Calculated properties

Within rev-vdW-DF2, CH3 adsorbed on the Al/Ni-terminated (110) surface of NiAl precovered with 2.4 dmap per nm² (1.64 nm² cell, dmap: 1-dimethylamino-2-propoxide) (remark: the layer rearranges into a lower form than its reference) is found to have a shortest bond from adsorbate C to surface Al of 2.06 Å, a shortest bond from adsorbate C to surface Ni of 2.21 Å and a longest C-H bond length within the adsorbate of 1.13 Å.

A C atom (in C6H14O2Ti; bonded to H, O and 2 C; C-O 1.45 Å, C-C 1.52 Å) of the adsorbed product of the step O-H* + O-Ti(OiPr)3* → (O)2Ti(OiPr)2* + iPrOH (earlier: Ti(OiPr)4 binds at O-H and loses OiPr as iPrOH) on OH-terminated m-HfO2(-111) (terminal OH: 2.3 nm⁻², bridging OH: 2.3 nm⁻²) (adsorbed at a surface density of 0.76 × 10¹⁴ per cm²) was studied in PBEsol ΔSCF on r2SCAN+rVV10 geometries (remark: its lab check passed, but had no case like this; the product may have lower forms), where its core-level C 1s binding energy (from the vacuum level of the adsorbate-free surface, calibrated to one measured line) equals 290.85 eV.

Within B3LYP-D4/C-PCM, TS2 (Hf(OH)3-OHf(OH)3 + H3PO4, Hf–O cleavage, HfO2 cluster model, aq.) (2 further explicit waters, etchant at 1 mol/L, a path on which the metal first binds the new group; at this point: H transfer) is found to have a Hf-O distance (bond to the leaving group) of 2.017 Å and a magnitude of the imaginary frequency of 572 cm-1.

Within binary-encounter-Bethe (BEB) theory on G0W0 levels//ωB97X-D3(BJ), gaseous MoOCl (name: chlorooxomolybdenum) (remark: not checked against measurements) is found to have a total electron-impact ionization cross section at 10 eV of 0.137 Å², a total electron-impact ionization cross section at 12 eV of 0.514 Å², a total electron-impact ionization cross section at 15 eV of 1.86 Å², a total electron-impact ionization cross section at 20 eV of 4.23 Å², a total electron-impact ionization cross section at 30 eV of 7.18 Å² and a total electron-impact ionization cross section at 50 eV of 9.49 Å².

An O atom (bonded to 1 In and 3 Zn; 2.71 Å from the defect) at an O vacancy with one H 2.2 Å away (charge -1; as H on metal; the missing O was bonded to 1 Ga and 2 Zn; the metals nearest to the vacant site are Zn at 1.6 Å, Ga at 1.7 Å, Zn at 1.7 Å, Zn at 2.7 Å and Zn at 3.3 Å) in a-InGaZnO4 was studied in LAK on r2SCAN geometries (remark: such values missed their lab check; a learned potential made the glass; it may ionize in a larger cell; metals trap two of the electrons, and in HSE06 such forms are almost never as stable as charge +1; the sign means little, as η is near 1), where its quadrupole coupling C_Q of ¹⁷O equals 1.78 MHz.

the reaction Rh(CH2CHCHCH2)(Cp)* + O* → Rh(CH2CHCCH2)(Cp)* + OH* on Rh(111) precovered with 10.2 O per nm² (periodic surface cell of 1.57 square nanometres) was studied in RPBE//rev-vdW-DF2 (remark: the barrier may be too high, as the path starts above the reactants' lowest state; the clean surface was searched harder than the layer; the clean surface's cell may differ in width; it binds differently on the clean surface), where its energy of the transition state less that on the clean surface, both relative to the gas equals 1.75 eV.

Cleavage on the (100) plane of PtSi (space group Pnma) (MnP-type structure, axes b < a < c, cut between atomic planes 0.81 Å apart, with Si outermost on both sides) was studied in r²SCAN (remark: in r2SCAN the structure is unstable, or nearly so, even before it's strained), where its density of broken bonds equals 37.2 per nm².

interstitial F in amorphous In-Ga-Zn oxide (In:Ga:Zn = 5:1:6) (at a site where it rests at charge -1 as a fluoride ion, with F bonded to Zn at 2.02 Å, In at 2.05 Å, Fermi level at the conduction band minimum, against ½F2) was studied in HISS (remark: a learned potential made the glass; not checked against measurements; one site in one model), where its formation energy (charge -1) equals -3.62 eV.